Simulation summary

r2SCAN meta-GGA run on Co at the Rh/TaN coincidence phase boundary, (111) plane of Rh against the N-terminated (0001) plane of WC-type TaN, most open Rh site, solute density 1/1.00 nm⁻², coincidence cell 16:13, twist 13.9°, ε(TaN) = 1.5%, 1.5% (remark: not checked against measurements; an idealized interface, with no sites tried inside the TaN) finished: segregation energy from a substitutional site in bulk Rh (negative if bound) = -0.09 eV
HSE06 hybrid DFT run on Mg3CdTe4 [P-43m], Rh on Mg's site, an ordered alloy, with the pure elements as reservoirs (remark: a hybrid suits this metal reservoir poorly; not checked against measurements) finished: formation energy with Fermi level in mid gap = 2.59 eV, most stable charge with Fermi level in mid gap = 0.00 e, formation energy with Fermi level at valence band top (charge +1) = 2.20 eV, formation energy with Fermi level at valence band top (charge 0) = 2.59 eV, formation energy with Fermi level at valence band top (charge -1) = 4.34 eV
HSE06//r2SCAN+rVV10 run on bare buckled-dimer Si(100), p(2×2) cell, following HBr adsorption to 6.8 × 10¹⁴ molecules cm⁻², surface area of 1.18 nm² per cell (remark: a rebuilt layer, which a real surface needn't reach; r2SCAN+rVV10 missed its lab check on level shifts) finished: shift of the vacuum level from the unmodified surface (against the potential deep in the slab) = 0.33 eV
r2SCAN ΔSCF on HSE06 geometries run on amorphous SiO₂ with an amorphous Al₂O₃ overlayer, added F atom (bonded to 1 Si at 1.70 Å and 1 Al at 1.82 Å with an angle of 112°; 0.6 Å into the amorphous Al2O3 from the interface) at an O vacancy with added 2 F (charge 0; 0.2 Å into the amorphous Al2O3 from the interface) in a stack (remark: atoms' shifts narrowly missed their lab check; one small model of the interface) finished: core-level F 1s binding energy (from the valence band maximum of amorphous Al2O3, calibrated to one measured line) = 686.41 eV
r2SCAN+rVV10 run on tetragonal P42/nmc ZrO₂:Al (12.5% of cation sites) with compensating vacancies on 3.12% of O sites, the dopants clustered on adjacent sites, Zr₂₈Al₄O₆₂ supercell, zero stress finished: density = 5.716 g/cm³, effective polar phonon frequency = 241 cm-1
HSE06 hybrid DFT run on wurtzite GaN, Li_Ga–O_N center, 0 charge state, S = 1/2, symmetry close to Cs finished: net spin on all the Ga atoms = -0.02 electrons, net spin on all the Li atoms = 0.02 electrons, net spin on all the N atoms = 1.00 electrons, net spin on all the O atoms = 0.00 electrons
r2SCAN meta-GGA run on zinc-blende GaP [F-43m], interstitial Pd, in the lowest form on its migration path (remark: not checked against measurements) finished: isotropic principal value of the elastic dipole (positive if it expands the crystal) (charge 0) = 5.5 eV
rev-vdW-DF2 run on surface reaction IrF₆(ads) → IrF₅(ads) + F(ads) on Al/Ir-terminated IrAl(110) initially covered with 7.8 H adatoms per nm², in-plane cell area 1.02 nm² (remark: the layer rearranges into a higher form than its reference, and a lower one may exist) finished: Ir-F distance in the transition state (breaking bond) = 2.38 Å, magnitude of the transition state's imaginary frequency (rigid slab) = 16 cm-1, net Bader charge on the adsorbate in the transition state = -2.39 e, zero-point correction to the forward barrier = -0.01 eV
LAK on r2SCAN geometries run on Mg-doped AlP (F-43m, 3.8×10²⁰ cm⁻³, 1.56% of Al sites substituted), neutral dopants in a periodic supercell, undoped r2SCAN lattice parameters, without SOC (remark: not checked against measurements) finished: shift on doping of the lowest level into which the valence band edge splits = -0.207 eV, spectral weight of the lowest level into which the valence band edge splits = 17 %, shift on doping of the second-lowest level into which the valence band edge splits = 0.072 eV, spectral weight of the second-lowest level into which the valence band edge splits = 82 %
optB88-vdW//rev-vdW-DF2 run on reaction Ti(CH3CH(CH3)O)2* → TiO(CH3CH(CH3)O)* + CH3CHCH3* on N/Ti-terminated TiN(100) (remark: the same calculation in rev-vdW-DF2 missed its lab check; the barrier may be too low, as DFT didn't follow the whole path) finished: activation barrier from the adsorbed reactant = 1.24 eV
transition-state theory on r2SCAN+rVV10 with PBEsol's prefactor run on individual Mo atom on the (0001) surface of Zr (remark: this method missed its lab check on barriers; functionals disagree on its spin; the slab's magnetism may be an artefact; the prefactor is assumed, and may be tenfold off) finished: rate per path of exchange with a surface atom (25 °C) = 16000 s⁻¹, rate per path of exchange with a surface atom (100 °C) = 690000 s⁻¹, rate per path of exchange with a surface atom (250 °C) = 5.1e+07 s⁻¹, rate per path of exchange with a surface atom (400 °C) = 5.4e+08 s⁻¹
r2SCAN on HSE06 geometries run on monoclinic HfO₂, Nb_Hf–Y_Hf center, charge -1, spin 1/2, about C1 symmetry, nucleus: Hf with 7 O at 2.04 to 2.24 Å, 3.4 Å from the atom with the most spin finished: net spin on the atom (in its Voronoi cell) = 0.007 electrons
RPBE on r2SCAN geometries run on Be_i in amorphous W₄N, initially placed in the largest voids and relaxed, averaged over sites (remark: the same calculation in r2SCAN missed its lab check; a learned potential made the glass; the glass settled further at some sites; single hops understate the barrier to diffusion) finished: barrier of the easiest single hop = 1.07 eV, solution energy at the easiest hop's saddle (against bulk Be) = 0.78 eV
HSE06 hybrid DFT run on HfZrO₄ [Pc], C_O–Sc_Hf center, polar orthorhombic phase, Hf and Zr in alternate (001) planes, charge 0, spin 1/2, on the O site with 2 Hf and 1 Zr at a mean 2.11 Å, about C1 symmetry, nucleus: O with 2 Hf at 2.10 to 2.22 Å and 2 Zr at 2.12 to 2.34 Å, 4.64 Å from the atom with the most spin (remark: this charge is never the stable one) finished: isotropic ¹⁷O hyperfine coupling a = -6.27 MHz, axial ¹⁷O hyperfine coupling b (A∥ = a + 2b) = -1.37 MHz, quadrupole coupling eQVzz/h of ¹⁷O = -1.30 MHz, field-gradient asymmetry η = 0.16, net spin on the atom (in its Voronoi cell) = 0.009 electrons, net s spin on the atom (in its PAW sphere) = 0.001 electrons
optB88-vdW//rev-vdW-DF2 run on Ni(CH3CH(CH3)NCHCHNC(CH3)CH3) adsorbed on Al-terminated Ni2Al3(10-11) (remark: the same calculation in rev-vdW-DF2 missed its lab check) finished: formation energy (against Ni(s), CH4(g), NH3(g) and H2(g)) = 4.91 eV
ωB97M-V//r2SCAN+rVV10 run on (011̄2) facet of InF₃, ligand transfer F* + SiCl4 → Cl* + SiFCl3, which hands Cl to a top In atom (originally bonded to 6 F; already with 2 Cl in place of as many F), surface area of 1.17 nm² per cell (remark: not checked against measurements; other bonds change too) finished: reaction energy (from the separated reactants to the separated products) = -0.21 eV, reaction energy (from the separated reactants to the adsorbed products, before desorption) = -1.00 eV, desorption energy of the gaseous product = 0.79 eV